Computed values

[SCAN+rVV10] BeCdSe2(010) slab (Pmc21), film 7.0 angstroms in thickness (remark: doubtful: it includes the strain energy of another functional's geometry): surface formation energy = 0.52 J/m2